First-principles data

We ran LAK on r2SCAN geometries on an O atom (bonded to 1 Ga and 3 Zn; 3.03 Å from the defect) at an O vacancy (charge 0; the missing O was bonded to 1 In, 1 Ga and 1 Zn; nearest metals Ga at 1.5 Å, Zn at 1.7 Å, In at 2.3 Å, Zn at 3.0 Å and Zn at 3.2 Å) in amorphous InGaZnO4 with a low mass density of 5.24 g cm⁻³ (remark: such values missed their lab check; a learned potential made the glass; the structure isn't a minimum in HSE06) and found that its ¹⁷O C_Q is 2.73 MHz.